[r2SCAN] hafnium germanate in I41/amd, at 300 K: frequency at 50% cumulative lattice thermal conductivity = 75 cm^-1, frequency at 90% cumulative lattice thermal conductivity = 206 cm^-1
[HSE06 with spin–orbit coupling] InAgGeSe4 in I-4, holes: max. power factor/τ (T = 300 K) = 22 ×10¹⁰ W/(m K² s), max. power factor/τ (T = 600 K) = 39 ×10¹⁰ W/(m K² s), max. power factor/τ (T = 900 K) = 45 ×10¹⁰ W/(m K² s)
[r²SCAN with spin–orbit coupling] langasite-type BNGS, electrons: S (600 K, doping 1e+18 cm⁻³) = -701 μV K⁻¹, S (600 K, doping 1e+19 cm⁻³) = -503 μV K⁻¹, S (600 K, doping 1e+20 cm⁻³) = -307 μV K⁻¹, S (600 K, doping 1e+21 cm⁻³) = -124 μV K⁻¹
[r2SCAN] MgCuSrF6 in P-31c (remark: has imaginary modes; without LO-TO splitting): maximum zone-center phonon frequency (no LO-TO splitting) = 539 cm^-1
[r2SCAN] FeLaGe3 in I4mm: mean coefficient of linear thermal expansion at 100 K = 10.0 ppm/K, mean coefficient of linear thermal expansion at 200 K = 13.1 ppm/K, mean coefficient of linear thermal expansion at 300 K = 13.9 ppm/K, mean coefficient of linear thermal expansion at 400 K = 14.2 ppm/K, mean coefficient of linear thermal expansion at 500 K = 14.4 ppm/K, mean coefficient of linear thermal expansion at 700 K = 14.5 ppm/K
[r²SCAN with spin–orbit coupling] Sr2ZnP2 in Cmc21: intrinsic carrier concentration n_i at T = 600 K = 4.8e+14 per cm³, intrinsic carrier concentration n_i at T = 900 K = 4.6e+16 per cm³
[r2SCAN] scheelite-type barium molybdate: centre wavenumber of the strongest Raman band = 907 cm^-1, Raman peak area percent (strongest line) = 32, Raman efficiency of the strongest peak = 250 ×10⁻⁹ per cm per sr, sum of the scattering efficiencies of all Raman lines = 780 ×10⁻⁹ per cm per sr, mean ε_∞ = 3.38
[r2SCAN] Zr3Lu4O12 in P1: average LO phonon energy = 70 meV
[r2SCAN] Ni2SrSb2 in I4/mmm: axial strain ε_a (%) at a volume strain of 1% = 0.28, percent c-axis strain at 1% volumetric strain = 0.44
[r²SCAN with spin–orbit coupling] ZrAsO4 in Cm, holes: S (300 K, doping 1e+18 cm⁻³) = 721 μV K⁻¹, S (300 K, doping 1e+19 cm⁻³) = 522 μV K⁻¹, S (300 K, doping 1e+20 cm⁻³) = 325 μV K⁻¹, S (300 K, doping 1e+21 cm⁻³) = 138 μV K⁻¹
[r²SCAN+rVV10] InRb3S3 in C2/m, at 300 K: κ_L = 0.70 W/(m·K), κ_lat without phonon-isotope scattering = 0.70 W/(m·K), κ_L at 100 nm grain size = 0.58 W/(m·K), thermal diffusivity α (lattice only) = 0.59 mm²/s, isochoric heat capacity per unit volume = 1.19 MJ/(m³ K), heat-capacity-weighted anharmonic linewidth (% of frequency) = 6.0
[r2SCAN] chalcopyrite BeGeAs2: hole Fröhlich polaron binding energy = 3 meV, binding energy E_b of the Frohlich electron polaron = 3 meV